Formula & Space group & Case & Method & Remark & Result \\
\hline
rock-salt SnSb & Fm-3m & r2SCAN structure & HSE06 + Boltzmann transport with a constant relaxation time & the same calculation in r2SCAN missed its lab check on Hall coefficients for a constant mean free path; without dispersion, so weakly bound layers or chains may lie too far apart & ordinary weak-field Hall coefficient at 295 K (negative if electron-like) -1.81 ×10⁻¹⁰ m³/C \\
Zr5Sn3C & P63/mcm & r2SCAN structure & r2SCAN + spin-orbit coupling + Boltzmann transport with a constant mean free path & the same calculation in r2SCAN missed its lab check; so anisotropic that a polycrystal's value can lie far from the mean & ordinary weak-field Hall coefficient at 295 K (negative if electron-like) (field along a) -2.06 ×10⁻¹⁰ m³/C; ordinary weak-field Hall coefficient at 295 K (negative if electron-like) (field along c) -7.97 ×10⁻¹⁰ m³/C; ordinary weak-field Hall coefficient at 295 K (negative if electron-like) (averaged over directions) -4.03 ×10⁻¹⁰ m³/C \\
YPtAs & P63/mmc & r2SCAN structure & PBEsol + Boltzmann transport with a constant mean free path & the same calculation in r2SCAN missed its lab check; so anisotropic that a polycrystal's value can lie far from the mean & ordinary weak-field Hall coefficient at 295 K (negative if electron-like) (field along a) -5.83 ×10⁻¹⁰ m³/C; ordinary weak-field Hall coefficient at 295 K (negative if electron-like) (field along c) 21.3 ×10⁻¹⁰ m³/C; ordinary weak-field Hall coefficient at 295 K (negative if electron-like) (averaged over directions) 3.21 ×10⁻¹⁰ m³/C \\
CoSiTa & Pnma & r2SCAN-optimized geometry with lattice parameters b < a < c & HSE06 + Boltzmann transport with a constant mean free path & the same calculation in r2SCAN missed its lab check; the mean Hall coefficient's sign depends on the scattering that is assumed & ordinary weak-field Hall coefficient at 295 K (negative if electron-like) (field along a) -12.2 ×10⁻¹⁰ m³/C; ordinary weak-field Hall coefficient at 295 K (negative if electron-like) (field along b) 13.1 ×10⁻¹⁰ m³/C; ordinary weak-field Hall coefficient at 295 K (negative if electron-like) (field along c) 1.21 ×10⁻¹⁰ m³/C; ordinary weak-field Hall coefficient at 295 K (negative if electron-like) (averaged over directions) 0.708 ×10⁻¹⁰ m³/C \\